PET-MAD-S 1.6 (machine-learned potential) predicts that SrAg6F8 (R-3, No. 148) has a lowest ω_opt(Γ) (< 0 if imaginary) of 46.01 cm⁻¹.